Simulation summary

We ran HSE06-D3(BJ)//r²SCAN+rVV10 on the reaction La-O-H* + ZrCl4 → La-O-ZrCl3* + HCl (next cycle's ligand exchange; following O-H* + LaCp3 → O-La(C5H5)2* + CpH and then O-La(C5H5)2* + H2O → O-La(C5H5)(OH)* + CpH and then O-La(C5H5)(OH)* + H2O → O-La(OH)2* + CpH; the grafted La is bonded to two O and two OH of the surface) on α-cristobalite SiO₂(101) slab with 4.9 single Si–OH groups per square nanometer of surface (cell area 1.63 nm²) (remark: not checked against measurements; the starting surface has a lower form) and found that its energy of adsorption of the unreacted species (exothermic taken as negative) is -2.34 eV, its reaction energy from separated reactants to separated products is -0.95 eV, its energy of the separated products relative to the separated reactants for the best site identified is -1.19 eV, its relative energy of the adsorbed product state before desorption (separated reactants = 0) is -1.19 eV and its desorption energy of the gaseous byproduct is 0.25 eV.
When the etch step (*Si)2(*SiCl)SiCl + CF3(g) → (*Si)2SiCl(CF3) + *SiCl• (CF3• breaking the Si-Si dimer bond) on Si(100)-(2×1), with one Cl on each dimer atom (1.18 nm² cell) is calculated with HSE06-D3(BJ)//r²SCAN+rVV10 (remark: not checked against measurements), the adsorption energy of the pre-reaction complex (negative if exothermic) is -0.14 eV and the reaction energy from separated reactants to product is -0.17 eV.
When the etch step (*N)SiF3 + COF2(g) → *N(COF) + SiF4(g) (COF2 breaking the last Si-N back bond; once the site has reacted with 2 HF; the site also has a dative bond) on (0001) face of beta-Si₃N₄ carrying 6.0 NH₂ and 6.0 NH groups per square nanometer (cell area 1.50 nm²) is calculated with HSE06-D3(BJ)//r²SCAN+rVV10 (remark: not checked against measurements; the reference surface relaxed to a lower form), the adsorption energy of the pre-reaction complex (negative if exothermic) is -0.36 eV and the overall reaction energy at the best site identified (reactants and products both separated) is -0.94 eV.